Calculated properties

We ran DFT-PBEsol on Cl4 Cu1 Sr1 (No. 140) and found that its unit-cell edge length a is 6.821 Å, its c-axis length is 12.45 Å, its density ρ is 3.360 g/cm3, its average nearest-neighbor distance ⟨dNN⟩ is 2.380 Å and its mean interatomic distance between strontium and its 8 nearest neighbouring atoms is 2.966 Å.
We ran DFT-PBEsol on Fe1 S4 Yb2 (No. 141) and found that its unit-cell edge length a is 7.547 Å and its c-axis length is 10.67 Å.
When Hf-site Zr (ZrHf) in Hf1 Pd4 Sc3 (No. 166) (1 out of 4) is calculated with DFT-r2SCAN, the unit-cell edge length a is 4.669 Å, the c-axis length is 22.99 Å, the average nearest-neighbor distance at the 8-coordinate dopant site is 2.840 Å and the ΔV/V (per-atom volumes) is 0.131 %.
We ran DFT-r2SCAN on Rb2K2CdP2 (R-3m) and found that its unit-cell edge length a is 5.879 Å and its c-axis length is 26.89 Å.
When Al1 As1 Ga1 N1 (No. 17) is calculated with DFT-r2SCAN, the unit-cell edge length a is 5.027 Å, the length of lattice vector b is 5.046 Å and the c-axis length is 5.061 Å.
When P substituting for S (next to 1 Hf and 2 Sn) in a sheet of HfSnS4 (12.5% P) is calculated with DFT-HSE06, the unit-cell edge length a is 6.411 Å, the length of lattice vector b is 7.540 Å, the thickness between the outermost atoms is 2.958 Å, the average nearest-neighbor distance at the 3-coordinate dopant site is 2.619 Å and the per-atom area change ΔA/A0 is 3.660 %.
When As1 S2 Se1 Sn4 (No. 10) is calculated with DFT-r2SCAN, the unit-cell edge length a is 7.118 Å, the length of lattice vector b is 4.120 Å and the c-axis length is 7.172 Å.
We ran DFT-r2SCAN on Ag1 Cu7 (No. 123) and found that its unit-cell edge length a is 2.618 Å, its c-axis length is 14.25 Å, its density ρ is 9.397 g/cm3, its average nearest-neighbor distance ⟨dNN⟩ is 2.524 Å and its minimum nearest-neighbour distance is 2.510 Å.